* amorphous InGaO_x (In/Ga = 3/1), In atom (bonded to 5 O; 3.87 Å from the defect) at interstitial H (charge -1; as H on metal; nearest metals Ga at 1.7 Å, In at 2.0 Å, Ga at 2.6 Å, In at 3.6 Å and Ga at 3.7 Å): DFT-r2SCAN (remark: not checked against measurements; a learned potential made the glass; usually not the lowest form at this charge; without the cell's charged background, about 0.2 eV higher per unit of positive charge; with the core hole its sign may differ) In 1s binding energy shift in the initial-state approximation, relative to the In mean in the pristine film -0.02 eV, initial-state contribution to the In 1s binding energy shift, referenced to the same atom with no defect present -0.05 eV
* amorphous In2O3 (a-In2O3), In atom (with a share of the trapped electrons; neighbours O at 2.12, 2.13 and 2.14 Å; nearest metal In at 2.88 Å; 1.76 Å from the defect) at an O vacancy (charge 0; the missing O was bonded to 3 In; nearest metals In at 1.8 Å, In at 2.0 Å, In at 2.6 Å, In at 3.5 Å and In at 3.8 Å): DFT-r2SCAN (remark: not checked against measurements; a learned potential made the glass; the structure isn't a minimum in HSE06; with the core hole its sign may differ) In 1s binding energy shift in the initial-state approximation, relative to the In mean in the pristine film 0.39 eV, initial-state contribution to the In 1s binding energy shift, referenced to the same atom with no defect present 0.55 eV
* amorphous InGaO_x (In/Ga = 1/2), In atom (bonded to 6 O; 2.45 Å from the defect) at an O vacancy holding two H (charge +2; as one H on metal and a hydroxyl; the missing O was bonded to 2 In and 1 Ga; nearest metals Ga at 1.9 Å, In at 2.7 Å, Ga at 3.0 Å, Ga at 3.2 Å and In at 3.4 Å): DFT-r2SCAN (remark: not checked against measurements; a learned potential made the glass; without the cell's charged background, about 0.2 eV higher per unit of positive charge; with the core hole its sign may differ) In 1s binding energy shift in the initial-state approximation, relative to the In mean in the pristine film -0.28 eV, initial-state contribution to the In 1s binding energy shift, referenced to the same atom with no defect present 0.21 eV
* amorphous InZnO_x (In/Zn = 1/2), In atom (bonded to 4 O; to 5 O without the defect; 2.75 Å from the defect) at an O vacancy holding one H (charge +1; as H on metal; the missing O was bonded to 2 In and 2 Zn; nearest metals Zn at 1.9 Å, In at 2.3 Å, Zn at 2.6 Å, In at 2.7 Å and Zn at 3.1 Å): DFT-r2SCAN (remark: not checked against measurements; a learned potential made the glass; without the cell's charged background, about 0.2 eV higher per unit of positive charge; with the core hole its sign may differ) In 1s binding energy shift in the initial-state approximation, relative to the In mean in the pristine film 0.30 eV, initial-state contribution to the In 1s binding energy shift, referenced to the same atom with no defect present 0.16 eV
* amorphous phase of In-Ga-Zn-O with 2:1:3 cation stoichiometry, In atom (with a share of the trapped electrons; neighbours O at 2.08, 2.19, 2.25 and 2.64 Å; nearest metal Ga at 2.58 Å; 3.75 Å from the defect) at interstitial H (charge -1; as a hydroxyl; nearest metals Zn at 2.4 Å, Ga at 2.5 Å, Ga at 2.5 Å, Ga at 2.6 Å and Zn at 3.3 Å): DFT-r2SCAN (remark: not checked against measurements; a learned potential made the glass; metals trap two of the electrons, and in HSE06 such forms are almost never as stable as charge +1; includes a lasting rearrangement of the glass; without the cell's charged background, about 0.2 eV higher per unit of positive charge; with the core hole its sign may differ) In 1s binding energy shift in the initial-state approximation, relative to the In mean in the pristine film 0.11 eV, initial-state contribution to the In 1s binding energy shift, referenced to the same atom with no defect present 0.34 eV
* amorphous In-Zn oxide (In:Zn = 5:1), In atom (neighbours O at 2.12, 2.15, 2.19, 2.21, 2.32 and 2.37 Å; nearest metal Zn at 2.99 Å), defect-free, quenched sample 4: DFT-r2SCAN (remark: not checked against measurements; a learned potential made the glass) In 1s binding energy shift in the initial-state approximation, relative to the In mean in the pristine film 0.16 eV
* a-InGaZnO4 cooled at a rate of 270 × 10¹² K/s, In atom (neighbours O at 2.07, 2.13, 2.15, 2.17 and 2.17 Å; nearest metal Ga at 3.08 Å; 3.81 Å from the defect) at interstitial H (charge +1; as a hydroxyl; nearest metals Zn at 2.6 Å, In at 2.6 Å, In at 2.7 Å, Zn at 2.9 Å and Ga at 3.2 Å): DFT-r2SCAN (remark: not checked against measurements; a learned potential made the glass; includes a lasting rearrangement of the glass; without the cell's charged background, about 0.2 eV higher per unit of positive charge; with the core hole its sign may differ) In 1s binding energy shift in the initial-state approximation, relative to the In mean in the pristine film 0.33 eV, initial-state contribution to the In 1s binding energy shift, referenced to the same atom with no defect present 0.26 eV
* amorphous InZnO_x (In/Zn = 2/1), In atom (neighbours O at 2.08, 2.15, 2.19, 2.25 and 2.61 Å; H at 1.82 Å; nearest metal In at 3.04 Å; 1.82 Å from the defect) at interstitial H (charge -1; as H on metal; nearest metals In at 1.8 Å, In at 1.9 Å, Zn at 2.6 Å, In at 3.2 Å and Zn at 3.5 Å): DFT-r2SCAN (remark: not checked against measurements; a learned potential made the glass; usually not the lowest form at this charge; without the cell's charged background, about 0.2 eV higher per unit of positive charge; with the core hole its sign may differ) In 1s binding energy shift in the initial-state approximation, relative to the In mean in the pristine film 0.28 eV, initial-state contribution to the In 1s binding energy shift, referenced to the same atom with no defect present 0.19 eV
* amorphous In-Ga-Zn oxide (In:Ga:Zn = 4:1:1), In atom (bonded to 5 O; 3.76 Å from the defect) at an O vacancy holding one H (charge -1; as H on metal; the missing O was bonded to 4 In; nearest metals In at 1.8 Å, In at 2.1 Å, In at 2.5 Å, In at 2.5 Å and Ga at 3.4 Å): DFT-r2SCAN (remark: not checked against measurements; a learned potential made the glass; it may ionize in a larger cell; metals trap two of the electrons, and in HSE06 such forms are almost never as stable as charge +1; without the cell's charged background, about 0.2 eV higher per unit of positive charge; with the core hole its sign may differ) In 1s binding energy shift in the initial-state approximation, relative to the In mean in the pristine film -0.23 eV, initial-state contribution to the In 1s binding energy shift, referenced to the same atom with no defect present 0.20 eV
* amorphous phase of In-Ga-Zn-O with 5:1:6 cation stoichiometry, In atom (with a share of the trapped electrons; neighbours O at 2.08, 2.16 and 2.19 Å; H at 2.24 Å; nearest metal Zn at 2.56 Å; 1.97 Å from the defect) at an O vacancy with one H 3.7 Å away (charge -1; as H on metal; the missing O was bonded to 2 In and 2 Zn; the metals nearest to the vacant site are Zn at 1.8 Å, In at 2.0 Å, Zn at 2.3 Å, In at 2.7 Å and In at 3.4 Å): DFT-r2SCAN (remark: not checked against measurements; a learned potential made the glass; it may ionize in a larger cell; metals trap two of the electrons, and in HSE06 such forms are almost never as stable as charge +1; without the cell's charged background, about 0.2 eV higher per unit of positive charge; with the core hole its sign may differ) In 1s binding energy shift in the initial-state approximation, relative to the In mean in the pristine film -0.01 eV, initial-state contribution to the In 1s binding energy shift, referenced to the same atom with no defect present -0.31 eV
* amorphous InZnO_x (In/Zn = 1/1), In atom (neighbours O at 2.12, 2.17, 2.19, 2.20, 2.22 and 2.36 Å; nearest metal Zn at 3.02 Å), defect-free quenched configuration #6: DFT-r2SCAN (remark: not checked against measurements; a learned potential made the glass) In 1s binding energy shift in the initial-state approximation, relative to the In mean in the pristine film -0.06 eV
* amorphous InZnO_x (In/Zn = 1/3), In atom (bonded to 6 O; 3.64 Å from the defect) at an O vacancy with one H 3.4 Å away (charge -1; as H on metal; the missing O was bonded to 3 In and 1 Zn; the metals nearest to the vacant site are In at 1.7 Å, Zn at 2.0 Å, Zn at 2.2 Å, Zn at 2.7 Å and Zn at 3.0 Å): DFT-r2SCAN (remark: not checked against measurements; a learned potential made the glass; it may ionize in a larger cell; metals trap two of the electrons, and in HSE06 such forms are almost never as stable as charge +1; without the cell's charged background, about 0.2 eV higher per unit of positive charge; with the core hole its sign may differ) In 1s binding energy shift in the initial-state approximation, relative to the In mean in the pristine film -0.09 eV, initial-state contribution to the In 1s binding energy shift, referenced to the same atom with no defect present 0.06 eV
* amorphous phase of In-Ga-Zn-O with 2:3:1 cation stoichiometry, In atom (bonded to 5 O; to 6 O without the defect; 2.49 Å from the defect) at an O vacancy (charge 0; the missing O was bonded to 2 In and 1 Ga; nearest metals Ga at 1.5 Å, In at 2.4 Å, In at 2.5 Å, Zn at 2.9 Å and Ga at 2.9 Å): DFT-r2SCAN (remark: not checked against measurements; a learned potential made the glass; with the core hole its sign may differ) In 1s binding energy shift in the initial-state approximation, relative to the In mean in the pristine film 0.11 eV, initial-state contribution to the In 1s binding energy shift, referenced to the same atom with no defect present 0.31 eV
* amorphous InGaO_x (In/Ga = 2/1), In atom (bonded to 5 O; 3.88 Å from the defect) at an O vacancy holding one H (charge +1; as H on metal; the missing O was bonded to 1 In and 2 Ga; nearest metals Ga at 1.9 Å, Ga at 2.5 Å, In at 2.6 Å, In at 2.9 Å and Ga at 3.6 Å): DFT-r2SCAN (remark: not checked against measurements; a learned potential made the glass; without the cell's charged background, about 0.2 eV higher per unit of positive charge; with the core hole its sign may differ) In 1s binding energy shift in the initial-state approximation, relative to the In mean in the pristine film 0.06 eV, initial-state contribution to the In 1s binding energy shift, referenced to the same atom with no defect present -0.11 eV
* amorphous InGaO_x (In/Ga = 1/5), In atom (bonded to 6 O; 3.77 Å from the defect) at an O vacancy holding one H (charge -1; as H on metal; the missing O was bonded to 1 In and 2 Ga; nearest metals In at 1.8 Å, Ga at 2.0 Å, Ga at 2.2 Å, Ga at 3.3 Å and Ga at 3.5 Å): DFT-r2SCAN (remark: not checked against measurements; a learned potential made the glass; metals trap two of the electrons, and in HSE06 such forms are almost never as stable as charge +1; without the cell's charged background, about 0.2 eV higher per unit of positive charge; with the core hole its sign may differ) In 1s binding energy shift in the initial-state approximation, relative to the In mean in the pristine film -0.31 eV, initial-state contribution to the In 1s binding energy shift, referenced to the same atom with no defect present 0.00 eV
* amorphous In-Ga-Zn oxide (In:Ga:Zn = 10:1:1), In atom (bonded to 5 O; 3.19 Å from the defect) at an O vacancy holding one H (charge +1; as H on metal; the missing O was bonded to 2 In and 1 Ga; nearest metals In at 1.8 Å, In at 2.2 Å, Ga at 2.8 Å, In at 3.2 Å and In at 3.6 Å): DFT-r2SCAN (remark: not checked against measurements; a learned potential made the glass; without the cell's charged background, about 0.2 eV higher per unit of positive charge; with the core hole its sign may differ) In 1s binding energy shift in the initial-state approximation, relative to the In mean in the pristine film 0.21 eV, initial-state contribution to the In 1s binding energy shift, referenced to the same atom with no defect present -0.03 eV